DFT results

crystal	symmetry	theory	volume [Å³/atom]
Cd₄Te₂SeS	I-4	r2SCAN+rVV10	30